DFT results

LuIr3B2 (P6/mmm), Sr substituting for Lu, 1 in 6; HSE12; N(E) within ~0.4 eV of EF 0.093 states/eV per atom
Ti2Ru3RhAl2 (Pmm2), neutral v_Rh, 32-atom host supercell; HSE06; N(E) within ~0.4 eV of EF 0.239 states/eV per atom
anti-CdI2-type Ti2O (P-3m1); optB86b-vdW+U; N(E) within ~0.4 eV of EF 0.431 states/eV per atom
AuAl (Pnma), Tl_Al, dopant: Tl, 25%; HSEsol; N(E) within ~0.4 eV of EF 0.208 states/eV per atom
RhAg2In (P4/mmm), neutral Ag vacancy, 32-atom cell; r2SCAN; N(E) within ~0.4 eV of EF 0.278 states/eV per atom
Fe5Co (P2/m); r2SCAN; N(E) within ~0.4 eV of EF 0.574 states/eV per atom; degree of spin polarisation around EF -49.32 %; arithmetic mean of the Voigt and Reuss shear moduli 79.96 GPa; VRH Young's modulus 210.6 GPa; largest on-site spin moment 2.874 μ_B; Poisson's ratio (Voigt–Reuss–Hill average) 0.317
ZrPtSi (P63mc), Cu substituting for Pt, 1 in 12; PBEsol; N(E) within ~0.4 eV of EF 0.307 states/eV per atom
Ca2Ag4Al5 (Fmmm); BLYP; N(E) within ~0.4 eV of EF 0.333 states/eV per atom
Ta6MoC7 (C2/m); rev-vdW-DF2; N(E) within ~0.4 eV of EF 0.334 states/eV per atom
Sr2Au4AlSn3 (P-4m2), neutral v_Sr, 30-atom host supercell; HSE06; N(E) within ~0.4 eV of EF 0.372 states/eV per atom
L12 Ni3Sn; LDA; N(E) within ~0.4 eV of EF 0.892 states/eV per atom
Sc4P3Se (Pm-3m); r2SCAN; N(E) within ~0.4 eV of EF 0.228 states/eV per atom; arithmetic mean of the Voigt and Reuss shear moduli 70.39 GPa; VRH Young's modulus 171.5 GPa; C11 227.2 GPa; C12 38.66 GPa; C44 57.82 GPa
Zr3Au2In (P4/mmm), neutral v_In, 24-atom host supercell; r2SCAN+SOC; N(E) within ~0.4 eV of EF 0.961 states/eV per atom
ZrRhAs (Pnma); r2SCAN (remark: doubtful: the average over energy may be far from the value at the Fermi level itself, and can even change the other way); N(E) within ~0.4 eV of EF 0.261 states/eV per atom
ordered Sc3In0.5Ga0.5 (P4/mmm), Ta_Sc (next to 4 In and 8 Sc), 1 in every 24 substituted; r2SCAN+SOC; N(E) within ~0.4 eV of EF 1.288 states/eV per atom
LaY2In3 (P4/mmm), Al substituting for In (14-fold site), 1 in 12; PBEsol; N(E) within ~0.4 eV of EF 0.617 states/eV per atom
Au4GaSnSb2 (I4/mmm), neutral v_Ga, 32-atom host supercell; LDA; N(E) within ~0.4 eV of EF 0.447 states/eV per atom
TaIrSi (Pnma), Mn_Ta, 1 in every 8 substituted; HSE12s; N(E) within ~0.4 eV of EF 0.268 states/eV per atom; degree of spin polarisation around EF 4.12 %; total magnetic moment per cell 4.042 μ_B; largest on-site spin moment 4.405 μ_B
Mg14MnGa (P-6m2), neutral Mn_Mg (next to 12 Mg), 48-atom host supercell; PBEsol; N(E) within ~0.4 eV of EF 0.481 states/eV per atom; degree of spin polarisation around EF -27.57 %; total magnetic moment per cell 14.22 μ_B; largest on-site spin moment 3.848 μ_B
MoN (P63/mmc), Lu_Mo (site 1 of 2), dopant: Lu, 6.25%; HSE06; N(E) within ~0.4 eV of EF 0.292 states/eV per atom
Ir3Ni5Si8 (Cm), Ru_Ir (6-fold site), 1 in every 6 substituted; HSE06; N(E) within ~0.4 eV of EF 0.136 states/eV per atom
Pt5Se8Te2 (P-3m1); HSE06+D3(BJ); N(E) within ~0.4 eV of EF 0.218 states/eV per atom
Zr6FeZn (C2/m); PBEsol; N(E) within ~0.4 eV of EF 0.949 states/eV per atom; degree of spin polarisation around EF 1.31 %; largest on-site spin moment 0.748 μ_B
In10Sn4Bi (I4/m); PBEsol (remark: doubtful); N(E) within ~0.4 eV of EF 0.461 states/eV per atom
La4GePTe2 (P2/m), Se substituting for P, 1 in 4; r2SCAN; N(E) within ~0.4 eV of EF 0.354 states/eV per atom
MgNi2In4 (R-3m), Zn_Ni, 1 in every 8 substituted; r2SCAN; N(E) within ~0.4 eV of EF 0.432 states/eV per atom
La2ScPt4Ga3 (P-4m2); BEEF-vdW; N(E) within ~0.4 eV of EF 0.716 states/eV per atom
WRu4Al3 (I4/mmm), neutral v_Al (site 2 of 2), 32-atom host supercell; HSE06; N(E) within ~0.4 eV of EF 0.372 states/eV per atom
HfFe6Ge4Si2 (P6/mmm), Co_Fe, 1 in every 18 substituted; r2SCAN (remark: doubtful: this method may have relaxed the cell to another structure than the given one); N(E) within ~0.4 eV of EF 0.464 states/eV per atom; degree of spin polarisation around EF 2.61 %; total magnetic moment per cell 0.394 μ_B; largest on-site spin moment 2.410 μ_B
BaSr3Pd (Pm-3m), Ag_Pd, dopant: Ag, 12.5%; HSE06; N(E) within ~0.4 eV of EF 0.721 states/eV per atom
hexagonal NbB2, Ga_Nb, dopant: Ga, 6.25%; HSE12; N(E) within ~0.4 eV of EF 0.270 states/eV per atom
MnCoNiSe3 (P21/m); rVV10 (remark: doubtful); N(E) within ~0.4 eV of EF 0.718 states/eV per atom; degree of spin polarisation around EF 19.87 %; arithmetic mean of the Voigt and Reuss shear moduli 19.35 GPa; VRH Young's modulus 49.57 GPa; largest on-site spin moment 2.763 μ_B; Poisson's ratio (Voigt–Reuss–Hill average) 0.281